DFT results

At the GAM level, Al2PtNi (P4/mmm) (+1.6% [001] uniaxial strain, lateral dimensions fixed) shows a density of states within about 0.2 eV of the Fermi level of 0.414 states/eV per atom, a mean Fermi velocity of 6.827 10⁵ m/s, an energy relative to the unstrained cell of 1.878 meV/atom and a uniaxial stress, positive in tension of 2.922 GPa.
According to DFT (LDA), Ge5C (Imm2) has a density of states within about 0.2 eV of the Fermi level of 0.073 states/eV per atom.